DFT results

At the LAK on r2SCAN geometries level, an O atom (bonded to 2 In and 1 Zn; 3.86 Å from the defect) at an O vacancy holding one H (charge -1; as H on metal; the missing O was bonded to 2 Ga and 1 Zn; nearest metals Zn at 1.6 Å, Ga at 1.8 Å, Ga at 1.9 Å, Zn at 3.2 Å and In at 3.3 Å) in amorphous InGaZnO4 (remark: such values missed their lab check; a learned potential made the glass; it may ionize in a larger cell; metals trap two of the electrons, and in HSE06 such forms are almost never as stable as charge +1) shows a quadrupole coupling C_Q of ¹⁷O of 3.69 MHz. According to r2SCAN+rVV10//rev-vdW-DF2, decomposition of surface-bound HCHO to HCO* and H* on Ru/Si-terminated CsCl-type RuSi (110) (remark: the same calculation in rev-vdW-DF2 missed its lab check) has an activation barrier from the adsorbed reactant of 0.54 eV and an energy of the transition state relative to the gas-phase reactant of -0.50 eV. At the r2SCAN+rVV10 level, one NH3 molecule in SiO₂ (amorphous, ordinary density, from bond switching) (single-cell bottleneck in a ring containing 7 silicon and 7 oxygen atoms, center-to-nearest-atom distance 2.23 Å in the pristine glass, closest approach 1.87 Å between H and O, evaluated at the transition state) (remark: the glass is a bond-switching model; a lower path may be missing) shows a harmonic wavenumber of the guest with the glass held still (highest mode) of 3650 cm-1, a harmonic wavenumber of the guest with the glass held still (2nd highest mode) of 3600 cm-1, a harmonic wavenumber of the guest with the glass held still (3rd highest mode) of 3490 cm-1, a harmonic wavenumber of the guest with the glass held still (4th highest mode) of 1640 cm-1, a harmonic wavenumber of the guest with the glass held still (5th highest mode) of 1640 cm-1 and a harmonic wavenumber of the guest with the glass held still (6th highest mode) of 1160 cm-1. According to PBEsol with spin–orbit coupling + Landauer transport, H-decorated Σ5 (210)[001] symmetric tilt GB in face-centred cubic Ir (interstitial solute, 6.05×10¹⁴ atoms/cm²) (remark: the same calculation in r2SCAN missed its lab check on pure metals' clean boundaries) has a specific resistance added to the clean boundary's of -0.014 fΩ m², a specific resistance of 0.484 fΩ m², a mean electron reflection probability of 48.7 % and a Landauer conductance per area of 1.005 ×10¹⁵ S/m². At the r2SCAN+rVV10 on rev-vdW-DF2 geometries level, an ordered monolayer of the alkyne C20H38 (R-C≡CH → RCC* + ½ H2, R = octadecyl) on bare Cu(111) (remark: not checked against measurements; a small difference, which magnifies errors) shows a reaction energy per added molecule (on going from 3.64 to 4.55 per nm², negative if favourable) of -2.2 eV and a reaction energy per added molecule (on going from 4.55 to 5.21 per nm², negative if favourable) of -2.8 eV. According to optB88-vdW//r2SCAN+rVV10, the reaction Ru(tmm)(CO)3 → Ru(tmm)(CO)2* + CO (Ru(tmm)(CO)3 = tricarbonyl(trimethylenemethane)ruthenium) at a full inhibitor layer of acetylacetone (enol) (bound by Hacac + OH* → C5H7O2* + H2O; 2.8 per nm²), less one molecule per cell, on wurtzite CoO(0001) with 5.7 bridging OH per nm² (a model of native cobalt oxide) (in-plane cell area 1.40 nm²) (remark: not checked against measurements; from a constrained structure, not a true saddle; this method nearly closes the oxide's gap) has a transition-state energy (relative to the separated reactants) of 0.87 eV, an activation barrier (from the adsorbed state) of 1.66 eV and a shift of the transition-state energy by the inhibitor (inhibited less uninhibited surface, each at its best site) of 0.24 eV. At the r2SCAN+rVV10 level, a single Cu adatom on Mo(110) with 0.25 ML Sb substituted into the top layer (remark: a lower site may have been missed; the added element's arrangement is assumed) shows an energy change on exchange with a surface atom of -0.908 eV. At the ωB97X-D3(BJ) level, gaseous NHF2⁻ (doublet, in loosely held pieces, anion of: difluoroamine) shows a zero-point energy of 0.380 eV. At the rev-vdW-DF2 on r2SCAN+rVV10 geometries level, single Ir atom on freestanding 1T-TiS₂ monolayer with one S vacancy in the top S layer (remark: the same calculation in r2SCAN+rVV10 missed its lab check) shows a binding energy (at its deepest site, against the free atom, positive if bound) of 6.27 eV, an energy relative to the free atom (at the transition state for passing through) of -4.66 eV, an energy relative to an adatom on the pristine sheet (at its deepest site) of -0.48 eV and an energy relative to an adatom on the pristine sheet (at the transition state for passing through) of 1.14 eV. At the rev-vdW-DF2 level, an overlayer of NH₂ on Si-terminated TaSi₂(10-12) (slab cell with a surface area of 1.53 nm²) (remark: not checked against measurements) shows a mean formation energy per adsorbate (0.7 per nm², against NH3(g) and H2(g)) of -1.23 eV, a mean formation energy per adsorbate (2.0 per nm², against NH3(g) and H2(g)) of -1.18 eV and a mean formation energy per adsorbate (3.9 per nm², against NH3(g) and H2(g)) of -1.01 eV. At the r2SCAN+rVV10//rev-vdW-DF2 level, the reaction Ru(PF3)2* → Ru(PF3)* + PF3* on Ru(0001) (remark: this method puts whole depositions too far uphill; a bond is so stretched that an adsorbate may be little more than its pieces; a ligand is bound by another atom than usual) shows a reaction energy (each species adsorbed separately) of -0.61 eV. At the PBEsol on r2SCAN geometries level, the coherent twin boundary through the cations on (111) in TiC in Fm-3m (remark: not checked against measurements) shows a fault energy of 893 mJ/m². According to PBEsol ΔSCF on r2SCAN+rVV10 geometries, a Si atom (in SiH; bonded to H, and to 3 Co of the surface) of reacted SiH2I2 (split into SiH (on Co), H (on Co) and 2 × I (on Co)) on bare (0001)-oriented cobalt surface (surface concentration Γ = 1.19 nm⁻²) (remark: not checked against measurements; other products may be lower) has a core-level Si 2p3/2 binding-energy shift (relative to Si bonded to 2 H and 2 I in gaseous SiH2I2, after adding the adsorbate-free surface's work function) of -3.72 eV. At the RPBE//rev-vdW-DF2 level, atomic F adsorbed on Al/Ni-terminated NiAl(110) (remark: the same calculation in rev-vdW-DF2 missed its lab check) shows an adsorption energy (negative if bound) of -4.44 eV and a formation energy (against HF(g) and H2(g)) of -0.76 eV. At the scalar-relativistic r2SCAN level, an isolated pair of neutral Ba and Ir atoms (lowest electronic state found, relative to the separate atoms) (remark: not checked against measurements) shows an interaction energy (0.4 Å apart) of 8978.5 eV, an interaction energy (0.45 Å apart) of 6258.2 eV, an interaction energy (0.5 Å apart) of 4516.1 eV, an interaction energy (0.6 Å apart) of 2501.3 eV, an interaction energy (0.7 Å apart) of 1436.8 eV and an interaction energy (0.8 Å apart) of 858.8 eV. According to r2SCAN-D4//PBE0-D3(BJ), the gas-phase reaction AlH2(iPr-amd) → AlH(CH3CH(CH3)NC(CH2)NCH(CH3)CH3) + H2 (iPr-amd: N,N'-diisopropylacetamidinate) (remark: not checked against measurements) has a reaction enthalpy at 298 K of 160.0 kJ/mol. At the r2SCAN+rVV10 level, bis(ethylbenzene)molybdenum adsorbed on a full inhibitor layer of pyridine (bound by pyridine → C5H4N* + ½ H2; 4.7 per nm²) on bare W(110) (1.48 nm² cell) shows a shortest distance from the molecule's H to an inhibitor's H of 2.15 Å, a height of the precursor's Mo above the undisturbed layer's top heavy atom of 3.4 Å and a net Bader charge of the adsorbed molecule of 0.02 e. According to r2SCAN+rVV10, the ligand transfer F* + Al(CH3)3 → CH3* + AlF(CH3)2, which hands CH3 to a top Si atom (originally bonded to 3 N and 1 F) on (0001)-oriented β-Si₃N₄ with a mixed surface termination of F (6.0 per nm²) and NH (6.0 per nm²) (1.50 nm² slab cell) has a length of the new C-Si bond in the product of 1.86 Å. At the r2SCAN on HSE06 geometries level, the vacancy–aluminum complex (V(O)–Al(Hf)) in monoclinic hafnium oxide in P2₁/c, No. 14 (charge +2, spin 1/2, on the O site with 3 Hf at a mean 2.08 Å, about C1 symmetry, nucleus: O with 3 Hf at 2.02 to 2.21 Å, 2.56 Å from the atom with the most spin) (remark: in a test radical the isotropic part was over 25% off the all-electron value) shows an isotropic ¹⁷O hyperfine coupling a of -17.8 MHz and an axial ¹⁷O hyperfine coupling b (A∥ = a + 2b) of -11.2 MHz. At the ωB97M-V//ωB97X-D3(BJ) level, the gas-phase ion-pair formation e⁻ + Sn(NMe2) → Sn⁺ + NMe2⁻ + e⁻ (remark: not checked against measurements) shows a thermochemical threshold energy at 0 K of 9.04 eV. According to r2SCAN+rVV10//rev-vdW-DF2, the bond scission of adsorbed (CH₃)₃CNH₂ that gives CH₃C(CH₂)(CH₃)NH₂* and H* on rhodium (111) (remark: the same calculation in rev-vdW-DF2 missed its lab check; the slab's lower magnetic state isn't used) has an activation barrier from the adsorbed reactant of 0.60 eV and an energy of the transition state relative to the gas-phase reactant of -1.06 eV. According to scalar-relativistic LDA, the Zr + Sn system (two neutral atoms in free space) (zero of energy at infinitely separated atoms, lowest electronic state obtained) (remark: not checked against measurements) has an interaction energy (1.3 Å apart) of 67.77 eV, an interaction energy (1.4 Å apart) of 45.15 eV, an interaction energy (1.5 Å apart) of 29.61 eV, an interaction energy (1.6 Å apart) of 18.94 eV, an interaction energy (1.8 Å apart) of 6.809 eV and an interaction energy (2 Å apart) of 0.728 eV. At the RPBE level, gallium oxide in C2/m, No. 12 (beta gallium oxide type, a longest, b shortest, beta = 104 deg, stretched along [100] with all other strains free to relax) shows a true tensile stress (at 1% tensile strain) of 1.26 GPa, a true tensile stress (at 2.5% tensile strain) of 3.00 GPa, a true tensile stress (at 5% tensile strain) of 5.50 GPa, a true tensile stress (at 6.2% tensile strain) of 6.43 GPa, a true tensile stress (at 7.5% tensile strain) of 6.92 GPa and a true tensile stress (at 8.8% tensile strain) of 6.73 GPa. According to HSE, a single H substituting for one O in amorphous In–Zn oxide of composition In:Zn = 5:1 (average over 4 sites with 3 In around the site) (remark: a learned potential made the glass; not checked against measurements) has a reaction energy per H of filling the vacancy from H2 gas (negative if favourable) (charge 0 when empty and +1 when filled, Fermi level at the conduction band minimum) of -0.59 eV. At the PBEsol with spin–orbit coupling + Landauer transport level, hcp Os (30-31)[1-210] symmetric tilt boundary (remark: the same calculation in r2SCAN missed its lab check) shows a specific resistance of 1.12 fΩ m², a mean electron reflection probability of 55.9 % and a Landauer conductance per area of 0.4987 ×10¹⁵ S/m². According to transition-state theory on HSE06-D3(BJ)//r2SCAN+rVV10, the reaction Si(nPr)Cl3 → Si(nPr)Cl2* + Cl* (Si(nPr)Cl3 = trichloro(propyl)silane) on amorphous Al₂O₃ with 7.2 OH per 100 Å² of surface (1.11 nm² surface unit cell, gas-phase pressure of 10 Pa) (remark: r2SCAN+rVV10 missed its lab check on sticking probabilities; includes a surface proton's move; one patch of a glass that a learned potential made; the product can fall back, so it assumes a further step that takes 1 s; the slab has a lower form; with estimated vibrations) has a log10 of the net rate per site in s⁻¹, ignoring competing reactions (150 °C) of -8.5, a log10 of the net rate per site in s⁻¹, ignoring competing reactions (250 °C) of -9.8, a log10 of the net rate per site in s⁻¹, ignoring competing reactions (350 °C) of -10.6 and a log10 of the net rate per site in s⁻¹, ignoring competing reactions (450 °C) of -11.3. According to r²SCAN, a hydrogen interstitial (Hᵢ) in zincblende aluminum arsenide (charge -1, C2v symmetry, local vibrational mode: the highest of 4) (remark: the cell may be too small) has a harmonic wavenumber of 1129 cm-1, a harmonic wavenumber (64-site cell, one k-point) of 1135 cm-1 and a harmonic wavenumber (D in place of the defect's H) of 801 cm-1. According to ωB97M-V//PBE0-D3(BJ), the gas-phase reaction cyclo[CH2CH2CH2CH2CH2CH2] → cyclo[CH2CH2CH2CH2CHCH] + H2 (remark: not checked against measurements) has a reaction enthalpy at 298 K of 123.1 kJ/mol. According to r²SCAN, a fluorine interstitial (Fᵢ) in wurtzite gallium nitride in P6₃mc, No. 186 has a Bader charge of the F atom (defect charge +1) of -0.53 e and a Bader charge of the F atom (defect charge -1) of -0.85 e. At the PBEsol (partly with r2SCAN force constants) + T-matrix and Boltzmann transport level, Ge on Si's site in diamond cubic Si in Fd-3m (neutral, 1e20 defects/cm³) (remark: the same calculation in r2SCAN missed its lab check) shows a mean phonon-defect scattering rate from the force-constant change alone (1 THz) of 0.00032 ns⁻¹, a mean phonon-defect scattering rate from the force-constant change alone (1.5 THz) of 0.0020 ns⁻¹, a mean phonon-defect scattering rate from the force-constant change alone (2 THz) of 0.0086 ns⁻¹, a mean phonon-defect scattering rate from the force-constant change alone (3 THz) of 0.28 ns⁻¹, a mean phonon-defect scattering rate from the force-constant change alone (4 THz) of 2.8 ns⁻¹ and a mean phonon-defect scattering rate from the force-constant change alone (6 THz) of 2.2 ns⁻¹. According to PW6B95-D3(BJ)//ωB97X-D3(BJ), the product complex of the gas-phase abstraction WBr5 + SiH3 → WBr4 + SiH3Br (triplet) (remark: not checked against measurements; strong spin-orbit coupling is left out) has an enthalpy at 298 K relative to the separated reactants of -221.8 kJ/mol. At the HSE06 ΔSCF on r2SCAN+rVV10 geometries level, a surface Zn atom (bonded to 4 O; 1.3 Å below the adsorbate-free surface's top heavy atom; one of 2 alike) beside intact adsorbed acetic acid on hydroxylated wurtzite ZnO(0001) surface with 5.6 OH per nm² in bridge sites (surface concentration Γ = 0.92 nm⁻²) (remark: the slab has an unscreened polarization field; the slab's own field lowers the top's lines by roughly 0.2 eV against the substrate's; at best metastable, as a reacted form is lower; a bond of the surface opens) shows a core-level Zn 2p3/2 binding-energy shift (relative to the substrate's own line) of 0.48 eV.